Computed values

Compound & Symmetry & Functional & E$_{form}$ [eV atom⁻¹] \\
\hline
Sc$_2$Si$_2$O$_7$ & P-1 & r2SCAN & -3.4 \\
Pd$_7$Ho$_3$Si$_4$ & C2/m & r2SCAN & -1.0 \\
Nd$_3$P$_2$Te & P-3m1 & r2SCAN & -1.8 \\
SrGeTeO$_6$ & P312 & r2SCAN & -2.0 \\
VFe2B4 & Immm & PBEsol & -0.6 \\
In$_2$Y$_5$O$_2$ & Imma & r2SCAN & -1.7 \\
CuGeAsS & Pmn2$_1$ & r2SCAN & -0.2 \\
YLaO$_3$ & Ibca & HSE06 & -3.6 \\